Calculated properties

Crystal	Symmetry	System	Method	Remark	Result	lab value
Rh3Pt	I4/mmm	-	PBEsol+DMFT	-	largest lasting moment of a d shell in the paramagnet 0.159 μB; largest instantaneous moment of a d shell 1.317 μB	-
TaPd	P4/mmm	-	HSE06	-	density of states within about 0.2 eV of the Fermi level 0.601 states/eV per atom; mean Fermi velocity 6.273 10⁵ m/s	-
strontium gold phosphide (SrAuP)	I-4m2	(100) surface plane, film thickness 6.4 Å	MACE-MPA-0 (machine-learned potential)	-	surface energy 0.76 J/m²	-
(110) ordered ScAs0.5Sb0.5 surface	P4/mmm	film thickness 8.4 Å	HISS+SOC	doubtful	theoretical smallest direct gap 0.322 eV	-
NiCo3As3S5	R3	Zn replacing Co, 1 of 6 replaced	LDA	-	density of states within about 0.4 eV of the Fermi level 0.448 states/eV per atom	-
Cu-Al compound Cu4Al3	R3m	(11-20) surface plane, film thickness 4.1 Å	BLYP	-	theoretical band gap 0.00 eV	bulk Cu4Al3 (monoclinic): band gap 0 eV (metallic, no gap)
palladium tantalum telluride (PdTa2Te6)	C2/m	2D slab, 2-layer stack	rVV10	-	work function 4.82 eV	-
titanium vanadium molybdenum carbide (Ti2VMoC4)	R3m	Al replacing Ti (site 1 of 2), 1 of 8 replaced	HSE06	doubtful: the cells may differ in a second way, such as a distortion that only some of them made, so their differences needn't come from the stated change	substitution energy 2.65 eV	-
In3GaP3Sb	Amm2	(010) surface, 16.7 Å film	r2SCAN	-	surface energy 0.74 J/m²	-
(110) Cs2GeBr6 surface	Fm-3m	film thickness 7.5 Å	PBEsol+D3	-	electron affinity 4.85 eV	-
(001) GaLiSi2O6 clinopyroxene surface	C2/c	film thickness 5.0 Å	HISS	-	ionization energy 8.05 eV	-
Ru-Rh-Pt compound RuRh2Pt	I-4m2	(100) surface plane, film thickness 9.5 Å	vdW-DF-cx	doubtful: it includes the strain energy of another functional's geometry	surface energy 3.04 J/m²	-
AgCl	P42/mnm	(100) surface, 7.1 Å film	mTASK	-	ionization energy 5.79 eV	AgCl (Fm-3m): ionisation energy 6 eV (photoemission threshold)
magnesium mercury sulfide (MgHg2S3)	Cmc21	(100) surface plane, film thickness 12.3 Å	N12	-	ionization energy 5.89 eV	-
palladium tin selenide (Pd5SnSe2)	I4/mmm	-	rVV10	-	lowest optical phonon at the zone centre (negative if imaginary) 60.07 cm⁻¹	-
Sr-Ta-Ir-Al compound SrTaIr2Al	I-4m2	Zn replacing Al, 1 of 5 replaced	rMS-RPBEl	doubtful: it includes the strain energy of another functional's geometry	substitution energy 1.04 eV	-